| Formula | Case | Method | Remark | Core-level O 1s binding-energy shift (relative to its element's mean in the defect-free film) [eV] |
|---|---|---|---|---|
| a-InGaZnO4 (low density, 4.75 g/cc) | O atom (of a hydroxyl; neighbours Ga at 1.90 Å (which has 4 O), Zn at 2.07 Å (5 O), In at 2.52 Å (5 O); H at 0.972 Å; 0.97 Å from the defect) at interstitial H (charge -1; as a hydroxyl; nearest metals Ga at 2.5 Å, Zn at 2.5 Å, Ga at 2.9 Å, Zn at 2.9 Å and Zn at 3.2 Å) | LAK ΔSCF on r2SCAN geometries | a learned potential made the glass; metals trap two of the electrons, and in HSE06 such forms are almost never as stable as charge +1; includes a lasting rearrangement of the glass; without the cell's charged background, about 0.2 eV higher per unit of positive charge | 1.58 |